We ran PBEsol on copper incorporated on the rhodium sublattice (Cu_Rh) in L12 NbRh3 (doped with 4.17% copper) and found that its density of states within about 0.4 eV of the Fermi energy is 0.642 states/eV per atom.